Computed values

Formula & System & Method & Remark & Ba(film)–Ru(electrode) contacts per unit interface area [per nm²] & Length of the shortest contact between barium in the film and ruthenium in the electrode [Å] & Average Ba(film)–Ru(electrode) bond length [Å] \\
\hline
a shorted capacitor of tetragonal (P4mm) BaTiO3 (001) between Ru(0001) electrodes & 11 cation planes thick, ending in BaO, hcp Ru strained to fit the film, single domain, at the interface that the polarization points toward & r2SCAN+rVV10 & not checked against measurements; an interface reacted & 23.3 & 3.48 & 3.92 \\